Simulation summary

Calculations on AlInGa2S6 [R3] (+3% uniaxial strain along [11-20], other dimensions held) with PBE+D3 (remark: doubtful) yield a directional harmonic mean hole mass ⟨1/m_h*⟩⁻¹ of 0.662 mₑ.